Computed values

| Crystal | Symmetry | Functional | Interband contribution to ε2 at 0.5 eV | Interband contribution to ε2 at 0.75 eV | Interband contribution to ε2 at 1 eV | Interband contribution to ε2 at 1.25 eV | Interband contribution to ε2 at 1.5 eV | Interband contribution to ε2 at 2 eV |
|---|---|---|---|---|---|---|---|---|
| Rh2ZnB2 | I4/mmm | r2SCAN | 28 | 24 | 23 | 14 | 12 | 13 |
| TiTa2Pd | P4mm, no. 99 | r2SCAN | 66 | 61 | 51 | 36 | 30 | 24 |